Simulation summary

Crystal, Case, Functional, Remark, θ_max(Cl–Ta–N) [°]
gaseous TaCl4(NMe2), name: tetrachloro(dimethylamido)tantalum, ωB97X-D3(BJ), -, 110
gaseous TaCl4(NEtMe)⁺, "doublet, cation of: tetrachloro(ethylmethylamido)tantalum", ωB97X-D3(BJ), the ion is at best metastable, 130
gaseous Ta(NtBu)Cl3⁻, "doublet, anion of: (tert-butylimido)trichlorotantalum", ωB97X-D3(BJ), -, 113